{"compound": "am-InGaZnO4", "system": "Zn atom (neighbours O at 1.92, 1.99, 2.25 and 2.37 Å; H at 1.72 Å; nearest metal Ga at 3.03 Å; 1.72 Å from the defect) at an O vacancy holding one H (charge +1; as H on metal; the missing O was bonded to 3 In and 1 Zn; nearest metals Zn at 2.1 Å, In at 2.1 Å, In at 2.6 Å, In at 2.8 Å and Ga at 3.0 Å)", "method": "r2SCAN ΔSCF", "remark": "not checked against measurements; a learned potential made the glass; the structure isn't a minimum in HSE06; without the cell's charged background, about 0.2 eV higher per unit of positive charge", "Zn 2p XPS binding energy shift vs. the mean over Zn atoms in the defect-free film [eV]": 0.24}